Computed values

We ran AM05 on the In_Zn defect (next to 3 Hf, 8 Ni and 3 Zn) in HfNi3Zn2 [P-3m1] (substitution level 1/12) and found that its N(E) within ~0.4 eV of E_F is 0.597 states/eV per atom.

When a neutral Rb vacancy (17-fold site) in Rb5Hg19 [I4/m] (24-atom cell) is calculated with DFT (r2SCAN), the N(E) within ~0.4 eV of E_F is 0.319 states/eV per atom.

We ran hybrid DFT (HSE06) on As substituting for Cu in L12 PdCu3 [Pm-3m] (8.33% As) and found that its N(E) within ~0.4 eV of E_F is 0.185 states/eV per atom.

We ran DFT-PBEsol on the Li_Cu defect (6-fold site) in Ni3Cu3S8 [R-3m] (substitution level 1/6) and found that its N(E) within ~0.4 eV of E_F is 0.613 states/eV per atom.

We ran r²SCAN+rVV10 on a neutral H interstitial in HfNi6Si4 [P-6m2] (33-atom cell) and found that its N(E) within ~0.4 eV of E_F is 0.427 states/eV per atom.

When Nb12Pd3In [Pmmm] is calculated with HISS, the N(E) within ~0.4 eV of E_F is 0.796 states/eV per atom.

When a neutral Mg-on-Zn antisite in Sr3Mg9Zn2 [Immm] (42-atom cell) is calculated with DFT-PBEsol, the N(E) within ~0.4 eV of E_F is 0.623 states/eV per atom.

We ran r²SCAN+rVV10 on the neutral Va_Sc defect (13-fold site) in Sc4NiIn3 [P4/mmm] (32-atom host supercell) and found that its N(E) within ~0.4 eV of E_F is 0.559 states/eV per atom, its spin polarisation in the vicinity of the Fermi level is 20.46 % and its maximum spin magnetic moment on a single atom is 0.499 μB.

We ran r²SCAN+SOC on a sheet of Nb3Br8 (remark: doubtful: the average over energy may be far from the value at the Fermi level itself, and can even change the other way) and found that its N(E) within ~0.4 eV of E_F is 0.257 states/eV per atom.

We ran DFT (r2SCAN) on O substituting for N in La2NiN2 [I4/mmm] (1 in 10) (remark: doubtful: the average over energy may be far from the value at the Fermi level itself, and can even change the other way) and found that its N(E) within ~0.4 eV of E_F is 0.237 states/eV per atom.

When Mo substituting for W in WTi2VC4 [P-1] (1 in 4) is calculated with DFT-PBEsol, the N(E) within ~0.4 eV of E_F is 0.373 states/eV per atom.

When Al27Cu2Ni16 [R3m] (far pair) is calculated with hybrid DFT (HSE06), the N(E) within ~0.4 eV of E_F is 0.201 states/eV per atom.

We ran hybrid DFT (HSE06) on Co substituting for Pd (site 1 of 3) in Sr2Pd4InAs3 [C222] (1 in 12) and found that its N(E) within ~0.4 eV of E_F is 0.412 states/eV per atom, its spin polarisation in the vicinity of the Fermi level is 0.29 %, its total magnetization of the cell is 2.206 μB and its maximum spin magnetic moment on a single atom is 2.064 μB.

When the Zn_Pd defect (site 1 of 3) in Pd3Al [P4/mbm] (substitution level 1/24) is calculated with DFT-PBEsol, the N(E) within ~0.4 eV of E_F is 0.527 states/eV per atom.

We ran DFT (r2SCAN) on Li substituting for Zn in TiZnIn2 [P4/mmm] (1 in 8) and found that its N(E) within ~0.4 eV of E_F is 0.357 states/eV per atom.

We ran HSE03 on the Al_Si defect in Pt2Co2SiGe [P4mm] (substitution level 1/4) and found that its N(E) within ~0.4 eV of E_F is 0.207 states/eV per atom, its spin polarisation in the vicinity of the Fermi level is -35.10 %, its total magnetization of the cell is 8.761 μB and its maximum spin magnetic moment on a single atom is 1.641 μB.

We ran hybrid DFT (HSE06) on Cu3PtZn [C2/c] and found that its N(E) within ~0.4 eV of E_F is 0.244 states/eV per atom.

When the Si_Pb defect (2-fold site) in AuPb3 [I-42m] (4.17% Si substitution) is calculated with revTPSS, the N(E) within ~0.4 eV of E_F is 0.473 states/eV per atom.

We ran HSE03 on a neutral In vacancy in UPdIn [P31m] (27-atom cell) and found that its N(E) within ~0.4 eV of E_F is 0.614 states/eV per atom, its spin polarisation in the vicinity of the Fermi level is 14.55 %, its total magnetization of the cell is 23.19 μB and its maximum spin magnetic moment on a single atom is 2.215 μB.

We ran r²SCAN+SOC on the Sn_Nb defect (3-fold site) in Nb2CuCS2 [P3m1] (substitution level 1/8) and found that its N(E) within ~0.4 eV of E_F is 0.238 states/eV per atom.

When the neutral C_i defect in Cu3Si [C2/m] (32-atom host supercell) is calculated with rev-vdW-DF2, the N(E) within ~0.4 eV of E_F is 0.269 states/eV per atom.

We ran r²SCAN+D3(BJ)-ATM on Hf4PdGa [P4/mcc] and found that its N(E) within ~0.4 eV of E_F is 0.949 states/eV per atom.

When the Hf_La defect in LaRuFeP2 [I-4m2] (substitution level 1/5) is calculated with DFT (LDA), the N(E) within ~0.4 eV of E_F is 0.587 states/eV per atom.

We ran hybrid DFT (HSE06) on the neutral Va_Ni defect (site 2 of 2) in CoNi4Si10 [C2/m] (45-atom host supercell) and found that its N(E) within ~0.4 eV of E_F is 0.192 states/eV per atom.

We ran DFT (r2SCAN) on CoPd3Ni4 [Pm] and found that its N(E) within ~0.4 eV of E_F is 0.983 states/eV per atom, its spin polarisation in the vicinity of the Fermi level is -71.52 % and its maximum spin magnetic moment on a single atom is 2.093 μB.

We ran DFT (LDA) on V substituting for Ta in TaFeAs [Pnma] (1 in 8) and found that its N(E) within ~0.4 eV of E_F is 0.639 states/eV per atom.

When a vanadium dopant on a Nb site in NbRu2Ni [P4/mmm] (substitution level 1/8) is calculated with v2-sregTM, the N(E) within ~0.4 eV of E_F is 0.811 states/eV per atom.

We ran DFT (r2SCAN) on the Si_Sn defect in CaLa2CSn [P2/m] (substitution level 1/6) and found that its N(E) within ~0.4 eV of E_F is 0.290 states/eV per atom.

We ran DFT-PBEsol on S substituting for N in Sc3SnCN [P-3m1] (1 in 6) and found that its N(E) within ~0.4 eV of E_F is 0.354 states/eV per atom.

When Cu6AlGe [P4/mmm] is calculated with DFT-PBEsol, the N(E) within ~0.4 eV of E_F is 0.301 states/eV per atom and the mixing energy relative to Cu3Ge and Cu3Al in the Pm-3m structure is 4.441 meV atom⁻¹.

We ran r²SCAN+rVV10 on MnNiSe2S2 [Cm] and found that its N(E) within ~0.4 eV of E_F is 0.381 states/eV per atom, its spin polarisation in the vicinity of the Fermi level is -12.47 % and its maximum spin magnetic moment on a single atom is 3.056 μB.

We ran DFT-PBEsol on HfZr3Co4Zn2 [C2] (remark: doubtful: it relaxed to a cell whose proportions differ from the given one's by over 8%) and found that its N(E) within ~0.4 eV of E_F is 0.879 states/eV per atom and its mixing energy relative to Hf2Co2Zn and Zr2Co2Zn in the Immm structure is 0.878 meV atom⁻¹.